First-principles data

| Crystal | Space group | System | Method | Result |
|---|---|---|---|---|
| BaSrNBr | R3m | +1.2% uniaxial strain along [0001] | HSE06@PBE | theoretical VBM–CBM gap 2.63 eV |
| zinc blende AlP | F-43m | - | PBEsol | effective mass of electrons 0.32 m_e |
| Co2Cu2AsSb | P4mm | - | PBE | average DOS within approximately ±0.2 eV of the Fermi level 0.763 states/eV per atom; spin polarization around the Fermi energy 18.16 %; maximum spin magnetic moment on a single atom 0.241 Bohr magnetons |
| NaLiClBr | R3m | (0001) plane strained biaxially by -1.5% | PBE0@PBE | theoretical minimum direct energy gap 6.364 eV |
| SnC2O6 | C222 | - | PBE | cell volume per atom 12.3 Å3/atom |
| WMoS4 | P-6m2 | (0001) plane strained biaxially by +1% | optB88-vdW | energy relative to the unstrained structure 3.133 meV per atom; average of the two in-plane principal stresses (tension taken as positive) 2.678 GPa |
| Hf2BaSrO6 | P4/mmm | ε_[110] = -1%, uniaxial | PET-OMAD-S (machine-learned potential) | energy relative to the unstrained structure 1.028 meV per atom; uniaxial tensile stress (negative in compression) -2.364 GPa |
| Mg4TeSe3 | R3m | - | PBEsol | harmonic average of the effective mass of holes over crystal directions 0.479 m_e |